formula; space group; system; functional; remark; result
diamond-cubic Ge; #227; substitutional niobium, lowest-energy structure taken separately for each charge; r²SCAN; one charge would lose its carrier to a band; "ε(0/-1) − Ev -0.02 eV; rate of change with pressure of ET − EV for the (0/-1) level 3 meV/GPa; pressure derivative of the (0/-1) level depth below the conduction-band minimum 43 meV/GPa"
(0001)-oriented β-Si3N4 with surface concentrations of 6.0 × 10¹⁴ NH2/cm² and 6.0 × 10¹⁴ NH/cm²; -; "C atom (in a molecule with no bond to the surface; bonded to 3 H and N; one of 6 alike) of intact adsorbed HfCp(NMe2)3, θ = 0.67 nm⁻²"; r²SCAN ΔSCF on r²SCAN+rVV10 geometries; its lab check passed, but had no case like this; C 1s binding energy (referenced to the vacuum level of the adsorbate-free surface, calibrated to one measured line) 290.18 eV
F atom elimination upon electron attachment to isolated NbF5(AsH3) yielding NbF4(AsH3)⁻ as fragments held weakly together; -; -; CCSD(T)//ωB97X-D3(BJ); "not checked against measurements; a ground state's spin is unsure"; minimum energy thermochemically required for the reaction at 0 K 3.82 eV
interstitial In near the interface of amorphous Al2O3 on amorphous InGa3Zn2O8; -; 4.9 Å into the amorphous Al2O3 from interface 2, bonded to 5 O at charge +3, bonded to 2 O at charge +1; HISS; "one site in one model; a metastable level in HSE06; includes a wider rearrangement of the stack; the defect moves or rebonds away from this site; the same calculation in HSE06 missed its lab check"; thermodynamic charge-state transition energy (+2/+1) measured from the valence band top of amorphous InGa3Zn2O8 3.63 eV